{"formula": "cubic lanthana", "case": "Nb substitutional on La, Wyckoff 24d, CN = 6 (O), d_avg = 2.45 Å", "xc": "r2SCAN", "remark": "may be far off, from a poor partition", "Bader charge of the Nb atom (defect charge +2) [e]": 2.81, "Bader charge of the Nb atom (defect charge +1) [e]": 2.45, "Bader charge of the Nb atom (defect charge 0) [e]": 1.88, "Bader charge of the Nb atom (defect charge -1) [e]": 1.52, "Bader charge of the Nb atom (defect charge -2) [e]": 1.53}
{"formula": "zinc-blende GaP", "sg": "F-43m", "case": "Nb on Ga's site", "xc": "r2SCAN", "Bader charge of the Nb atom (defect charge +2) [e]": 1.60, "Bader charge of the Nb atom (defect charge +1) [e]": 1.49, "Bader charge of the Nb atom (defect charge 0) [e]": 1.33}